formula; symmetry; case; method; E_form [eV]
Pd₃Sn₂S₂; I2₁3, #199; neutral antisite tin on the sulfur sublattice (Sn_S), 28-atom cell, from the pure elements; DFT (r2SCAN); 0.9